First-principles data

| Compound | Symmetry | System | Method | Result |
|---|---|---|---|---|
| Sr₃Sn₅ | Cmcm, #63 | (101) face, slab: large | RPBE | RPBE adsorption energy of COOH -1.01 eV; RPBE adsorption energy of HCOO -2.73 eV; COOH adsorption energy minus HCOO adsorption energy using the RPBE functional 1.714 eV |
| wolframite NiWO₄ | - | (010) face, on: cation, u: Ni 0 | r2SCAN+U with 0 eV on Ni | ΔE_ads(H₂O) at a metal/metalloid cation site -0.99 eV; ΔE_ads(NH₃) at a metal/metalloid cation site -1.25 eV; E_ads(H₂O) − E_ads(NH₃) on a metal or metalloid ion 0.26 eV |
| SrNi₅P₂ | Immm, #71 | - | DFT-r2SCAN | ΔEf -0.57 eV per atom |
| YFeW₂O₈ | P-1, #2 | - | r2SCAN+U | shear modulus G 67 GPa; modulus of elasticity in tension 176 GPa |
| SrAg₆Si₂ | P4/mmm, #123 | - | DFT-r2SCAN | calculated energy band gap 0.00 eV |
| Pb₃₁VSe₃₂ | Pm-3m, #221 | - | r2SCAN+rVV10 | compression modulus 55 GPa |
| Bi₄CdTe₇ | P-3m1, #164 | - | the study of doping limits (r2SCAN+rVV10, against HSE06's band edges) | n-type Fermi-level pinning position below the conduction band edge 0.22 eV; p-type doping limit above the VBM 0.36 eV |
| HoTa3O9 | P21/m | - | DFT-r2SCAN | electronic dielectric permittivity εel (r2SCAN meta-GGA) 4.87 |